## reaction NH3* → NH2* + H* on Ru(0001) precovered with 0.6 cymene per nm², 1.59 nm² cell, cymene: p-cymene
r2SCAN+rVV10//rev-vdW-DF2 results
remark: the same calculation in rev-vdW-DF2 missed its lab check on clean surfaces' barriers; any barrier to entering the layer is left out
transition-state energy relative to the gas-phase reactant: 0.22 eV

## reaction Rh(acac)3* → Rh(CH3C(O)CHC(CH2)O)(acac)2* + H* on Rh(111) precovered with 0.6 acac per nm², 1.57 nm² cell, acac: acetylacetonate
RPBE//rev-vdW-DF2 results
remark: any barrier to entering the layer is left out
transition-state energy relative to the gas-phase reactant: 2.40 eV